GGA-PBEsol run on Lu-doped antipolar orthorhombic Pbca ZrO2 with 6.25% Lu on the cation sites and 1.56% charge-compensating O vacancies on the O sites, stress-free, one quasi-random Zr30Lu2O63 cell (remark: not checked against measurements) finished: energy relative to the polar orthorhombic Pca2_1 phase = -7.4 meV per formula unit
rev-vdW-DF2 run on SiH3Cl adsorbed on Cu(111) (remark: this method missed its lab check) finished: E_ad (negative = bound) = -0.39 eV, formation energy referenced to gas-phase SiH4, HCl and H2 = -1.14 eV
r²SCAN run on N on O's site in a stack of amorphous Al2O3 between Ru(0001) electrodes, 1.4 Å from the electrode's outer plane at interface 1, at a site bonded to 2 Al + 1 Ru, 10.5×10¹³ per cm² (remark: one site in one model; the defect moves or rebonds away from this site) finished: electrons donated by the defect to the electrode (Bader) = 0.25, nearest-neighbor distance of the N atom, to Ru = 1.99 Å, Bader charge on N = -1.27 e
r2SCAN-D4/SMD//B3LYP-D4 run on reaction of GeF3-H with F⁻ in water that breaks the Ge–H bond, 3 further explicit waters, etchant at 1 mol/L, associative path (remark: this method missed its lab check; no saddle was found, so a constrained structure stands in for it) finished: Gibbs energy of activation for TS1 measured from the separated reactants (Ge-O formation and H transfer, 25 °C) = 48.8 kJ mol⁻¹
r2SCAN+rVV10 run on tetragonal (P42/nmc) Hf0.5Zr0.5O2 with Sr on 3.12% of the cation sites and compensating vacancies on 1.56% of the O sites, clamped to the polar phase's (111) plane at -3% biaxial strain, in its own lowest orientation, one quasi-random Zr16Hf15SrO63 cell (remark: the tetragonal cell is distorted, and is tetragonal only on average) finished: average dynamical charge of Sr, Born (transverse) = 2.56 e, average dynamical charge of Hf, Born (transverse) = 5.13 e, average dynamical charge of Zr, Born (transverse) = 5.21 e, average dynamical charge of O, Born (transverse) = -2.58 e
r2SCAN-D4//ωB97X-D3(BJ) run on the gas-phase dissociative ionization e⁻ + GaFCl2 → GaFCl + Cl⁺ + 2 e⁻ (remark: not checked against measurements) finished: thermodynamic threshold (T = 0 K) = 17.10 eV
HSE06 on r2SCAN geometries run on GaAs (gallium monoarsenide) in F-43m, Be_Ga at the As core of the 30° Shockley partial dislocation, Burgers vector 1/6⟨112⟩, line along ⟨110⟩, glide plane (111), core structure: glide set, with its core atoms paired along the line, one defect per 16.0 Å of line (remark: the same calculation in r2SCAN missed its lab check in Si; includes the potential of a charged line, which depends on the cell) finished: defect–dislocation interaction energy at defect charge q = -1, with attraction counted as positive = 0.25 eV
r²SCAN run on InP (indium monophosphide) in F-43m, Si_In at the P core of the 90° Shockley partial dislocation, Burgers vector 1/6⟨112⟩, line along ⟨110⟩, glide plane (111), core structure: glide set, with the double-period reconstruction, one defect per 16.7 Å of line (remark: not checked against measurements; includes the potential of a charged line, which depends on the cell) finished: +1/-1 charge-state transition energy at the dislocation core, referenced to the bulk valence band edge = 0.75 eV
r²SCAN run on In-Ga-Zn oxide (amorphous, 2:2:1 metal atomic ratio), Zn atom (bonded to 5 O; 3.33 Å from the defect) at interstitial H (charge +1; as a hydroxyl; nearest metals Zn at 2.5 Å, Zn at 2.7 Å, Ga at 2.8 Å, In at 2.8 Å and In at 2.9 Å) (remark: not checked against measurements; a learned potential made the glass; without the cell's charged background, about 0.2 eV higher per unit of positive charge; with the core hole its sign may differ) finished: initial-state zinc 1s core-electron binding energy minus its mean value in the film without defects = 0.29 eV, Zn 1s binding energy shift in the initial-state approximation, relative to the same atom without the defect = 0.14 eV
RPBE//r2SCAN+rVV10 run on Cl-covered Mo(110) (5.4 Cl atoms per nm² on the terrace), etch step *MoO2 + *Cl → MoO2Cl(g) (the Mo is an adatom, and takes Cl from the terrace), 1.12 nm² cell (remark: not checked against measurements; the initial surface has a lower form) finished: reaction energy to the adsorbed product in its lowest form found = -0.50 eV
r2SCAN+rVV10//rev-vdW-DF2 run on the reaction H2* + F* → HF* + H* on Ir(211) (remark: not checked against measurements) finished: energy of reaction with all species adsorbed separately = -0.71 eV
HSE run on α-ditantalum carbide, r2SCAN structure finished: resistivity–mean free path product for transport along a, constant-λ approximation = 23.0 ×10⁻¹⁶ Ω m², ρλ along the c axis at constant λ = 19.0 ×10⁻¹⁶ Ω m², product of bulk resistivity and electron mean free path ρ_0λ (constant λ, conductivity averaged over directions) = 21.5 ×10⁻¹⁶ Ω m²